DFT results

Task: estimate the PBE0-D3(BJ) result for the gas-phase reaction SnCl2(OMe2) → SnCl2 + Me2O.
Answer: Sn-O distance to the leaving ligand in the reactant 2.381 Å, total Wiberg-Mayer bond order to the leaving ligand 0.29, relaxed force constant of the bond that breaks 49 N/m, Bader charge on the leaving ligand in the reactant 0.05 e and electronic dissociation energy to unrelaxed fragments 79 kJ/mol

Q: What does PBE0-D3(BJ) give for the gas-phase reaction SnMe3(OPh) → SnMe3 + OPh?
A: The Sn-O distance to the leaving ligand in the reactant is 2.008 Å, the total Wiberg-Mayer bond order to the leaving ligand is 0.63, the relaxed force constant of the bond that breaks is 260 N/m, the Bader charge on the leaving ligand in the reactant is -0.72 e and the electronic dissociation energy to unrelaxed fragments is 320 kJ/mol.

Q: What does PBE0-D3(BJ) give for the gas-phase reaction SnMe(OH)3 → SnMe(OH)2 + OH?
A: The Sn-O distance to the leaving ligand in the reactant is 1.962 Å, the total Wiberg-Mayer bond order to the leaving ligand is 0.73, the relaxed force constant of the bond that breaks is 320 N/m, the Bader charge on the leaving ligand in the reactant is -0.65 e and the electronic dissociation energy to unrelaxed fragments is 394 kJ/mol.

Q: What does PBE0-D3(BJ) give for the gas-phase reaction SnF3(OH) → SnF3 + OH?
A: The Sn-O distance to the leaving ligand in the reactant is 1.922 Å, the total Wiberg-Mayer bond order to the leaving ligand is 0.82, the relaxed force constant of the bond that breaks is 383 N/m, the Bader charge on the leaving ligand in the reactant is -0.57 e and the electronic dissociation energy to unrelaxed fragments is 355 kJ/mol.

Q: What does PBE0-D3(BJ) give for the gas-phase reaction SnH2(OMe2) → SnH2 + Me2O?
A: The Sn-O distance to the leaving ligand in the reactant is 2.372 Å, the total Wiberg-Mayer bond order to the leaving ligand is 0.30, the relaxed force constant of the bond that breaks is 56 N/m, the Bader charge on the leaving ligand in the reactant is 0.04 e and the electronic dissociation energy to unrelaxed fragments is 74 kJ/mol.

Task: estimate the PBE0-D3(BJ) result for the gas-phase reaction Sn(OEt)4 → Sn(OEt)3 + OEt.
Answer: Sn-O distance to the leaving ligand in the reactant 1.949 Å, total Wiberg-Mayer bond order to the leaving ligand 0.73, relaxed force constant of the bond that breaks 326 N/m, Bader charge on the leaving ligand in the reactant -0.61 e and electronic dissociation energy to unrelaxed fragments 325 kJ/mol

Task: estimate the PBE0-D3(BJ) result for the gas-phase reaction Sn(OMe)2 → Sn(OMe) + OMe.
Answer: Sn-O distance to the leaving ligand in the reactant 1.986 Å, total Wiberg-Mayer bond order to the leaving ligand 0.81, relaxed force constant of the bond that breaks 283 N/m, Bader charge on the leaving ligand in the reactant -0.66 e and electronic dissociation energy to unrelaxed fragments 348 kJ/mol